Task: estimate the DFT-PBEsol result for the tantalum tungsten molybdenum nitride TaW2MoN4 (space group #187).
Answer: formation energy -0.65 eV/atom

Q: What does DFT (r2SCAN) give for Ti8Si2C3N (space group #8)?
A: The formation energy is -1.06 eV/atom.

Q: What does PET-OMat-S (machine-learned potential) give for Ba4Si2Te5S3 (space group #1)?
A: The formation energy is -1.27 eV/atom.

Task: estimate the DFT-PBEsol result for Na2GaBO4 (space group I-4).
Answer: formation energy -2.10 eV/atom

Task: estimate the rVV10 result for Pt3TiTeSe7 (space group #8).
Answer: formation energy -0.47 eV/atom

Q: What does MACE-MPA-0 (machine-learned potential) give for the Cr-Ru compound CrRu5 (space group #38)?
A: The formation energy is 0.02 eV/atom.

Q: What does WC give for ZnCd2In3P3Se3 (space group Cm)?
A: The formation energy is -0.38 eV/atom.

Q: What does hybrid DFT (HSE06) give for the beryllium copper gallium selenide Be2CuGaSe4 (space group #121)?
A: The formation energy is -0.76 eV/atom.

Q: What does SG4 give for the Mg-Au-Ag-Al compound Mg2Au4AgAl (space group #166) (remark: doubtful: it includes the strain energy of another functional's geometry)?
A: The formation energy is -0.43 eV/atom.

Task: estimate the DFT (r2SCAN) result for Y2CoZn (space group Fm-3m).
Answer: formation energy -0.16 eV/atom

Task: estimate the vdW-DF2 result for MoWCoNi2Si4 (space group #8).
Answer: formation energy 0.08 eV/atom

Task: estimate the DFT (r2SCAN) result for ordered Ta0.75Nb0.25Ni (space group #107).
Answer: formation energy -0.21 eV/atom

Q: What does rev-vdW-DF2 give for CdAt2 (space group #164)?
A: The formation energy is -0.61 eV/atom.

Task: estimate the r2SCAN+SOC result for the Ca-Pd-Ag compound Ca5Pd4Ag (space group #123) (remark: doubtful: it includes the strain energy of another functional's geometry).
Answer: formation energy -0.59 eV/atom

Q: What does r2SCAN+rVV10 give for ZrPdIn2 (space group Cmcm)?
A: The formation energy is -0.51 eV/atom.

Q: What does DFT (r2SCAN) give for Sc2NO (space group #15)?
A: The formation energy is -2.78 eV/atom.

Task: estimate the PET-OMat-S (machine-learned potential) result for FeCuSb2Te2 (space group #26) (remark: not the ground state).
Answer: formation energy 0.12 eV/atom

Q: What does DFT (r2SCAN) give for the Pt-Au-Cu compound Pt2Au2Cu3 (space group #2)?
A: The formation energy is -0.06 eV/atom.

Task: estimate the DFT (r2SCAN) result for the Zr-Ni-Pt compound ZrNi6Pt2 (space group #71).
Answer: formation energy -0.26 eV/atom

Q: What does BEEF-vdW give for the Hf-Ta-Nb compound HfTaNb (space group #156) (remark: doubtful: it includes the strain energy of another functional's geometry)?
A: The formation energy is 0.06 eV/atom.

Task: estimate the DFT-PBEsol result for the Ti-Ta-Nb-Ru compound Ti2Ta2NbRu5 (space group #123).
Answer: formation energy -0.47 eV/atom

Q: What does TM give for the Co-Al compound Co5Al (space group #189) (remark: doubtful: it includes the strain energy of another functional's geometry)?
A: The formation energy is -0.11 eV/atom.

Task: estimate the PET-OMat-S (machine-learned potential) result for BaAu2SnSe4 (space group I222).
Answer: formation energy -0.72 eV/atom

Task: estimate the r2SCAN+rVV10 result for the copper cobalt sulfide CuCoS2 (space group #166).
Answer: formation energy -0.46 eV/atom